First-principles data

We ran r2SCAN+rVV10 on PdC10N2H8Br2Cl2 (#2) and found that its formation energy is -0.10 eV per atom.
We ran r²SCAN on B2Fe5Sc2V (#127) and found that its formation energy is -0.19 eV per atom.
When Al9BaIr (#194) is calculated with r²SCAN, the formation energy is -0.41 eV per atom.
We ran r2SCAN+rVV10 on C5H4CoNO3P (#14) and found that its formation energy is -0.61 eV per atom.
When Ca3HLiP2 (#62) is calculated with r²SCAN, the formation energy is -1.17 eV per atom.
When AuIn2Sc3 (#123) is calculated with r²SCAN, the formation energy is -0.64 eV per atom.
We ran r²SCAN on Tb2Pd2Pb (P4/mbm) and found that its formation energy is -0.92 eV per atom.
We ran r2SCAN+U on NiB2S4O16 (C2/c) and found that its formation energy is -1.67 eV per atom.
We ran r²SCAN on BiMg2Pd5 (#55) and found that its formation energy is -0.53 eV per atom.
We ran r2SCAN+rVV10 on Cs2PaSe4Sr (#10) and found that its formation energy is -1.83 eV per atom.
We ran r²SCAN on Ni2IrSi (Fmmm) and found that its formation energy is -0.42 eV per atom.
We ran r2SCAN+rVV10 on Br6HgKSb (#149) and found that its formation energy is -0.89 eV per atom.
When Al7AsY12 (#140) is calculated with r²SCAN, the formation energy is -0.53 eV per atom.
When Cl5Fr2OTa (#107) is calculated with r2SCAN+rVV10, the formation energy is -2.22 eV per atom.
When CrMoNiRh (#47) is calculated with r²SCAN, the formation energy is -0.02 eV per atom.
We ran r²SCAN on La8Rh2Ru3 (#12) and found that its formation energy is -0.42 eV per atom.
We ran r²SCAN on Al2Ir2NiZnZr3 (#38) and found that its formation energy is -0.82 eV per atom.
When La2SnTe (#15) is calculated with r2SCAN+rVV10, the formation energy is -1.43 eV per atom.
We ran r²SCAN on Fe6LuSn6 (#191) and found that its formation energy is -0.06 eV per atom.
When AsCeMnO5 (#15) is calculated with r2SCAN+U, the formation energy is -2.35 eV per atom.
We ran r²SCAN on BaGe2NiRh (#119) and found that its formation energy is -0.61 eV per atom.
We ran r²SCAN on Mn6P4Zn (#187) and found that its formation energy is -0.45 eV per atom.
We ran r2SCAN+rVV10 on Br4PbSn (#12) and found that its formation energy is -0.90 eV per atom.
We ran r²SCAN on Ba3Zn4Sn2 (C2/m) and found that its formation energy is -0.47 eV per atom.